Compound  Space group  Case  Functional  Mean atomic volume [Å^3/atom]
Nb4W5  I4/mmm  +1.2% uniaxial strain along [110]  PBEsol  16